Computed values

ordered In0.25Ga0.5Al0.25Sb (Amm2) by DFT (r2SCAN) => lattice parameter a 4.420 Å, b 8.835 Å, cell parameter along the c axis 12.51 Å
Hf1 S2 Se2 Ta1 (Cm), two-dimensional (2D) nanosheet, 2 layers thick by r2SCAN+SOC => workfunction 5.31 eV
Ag5 Al1 Au2 (Pbam), neutral vacancy on the Au sublattice, 32-atom supercell by DFT (r2SCAN) => electronic DOS in a window of about ±0.4 eV centered on the Fermi energy 0.274 states/eV per atom
Ca2 Cu4 Ge3 Pt1 (C222), substitutional As on the Ge site (4-fold site), 1 in every 9 substituted by DFT (r2SCAN) => electronic DOS in a window of about ±0.4 eV centered on the Fermi energy 0.368 states/eV per atom
Ag1 Cu3 Ni1 (Cm) by DFT-PBEsol => calculated VBM–CBM gap 0.00 eV
Mo4 Nb5 (P-3m1), (0001) facet, 8.3 Å thick film by DFT (r2SCAN) => mean NN distance 2.645 Å, film thickness (nucleus to nucleus) 6.922 Å, shortest nearest-neighbor distance 2.536 Å
Pt3Al2 (P63/mmc), (0001) surface, 19.4 Å film by DFT-PBEsol => electronic DOS in a window of about ±0.2 eV centered on the Fermi energy 0.284 states/eV per atom
Co1 I3 (R-3) by hybrid DFT (HSE06) (remark: doubtful: it includes the strain energy of another functional's geometry) => formation energy from the elements -0.35 eV atom⁻¹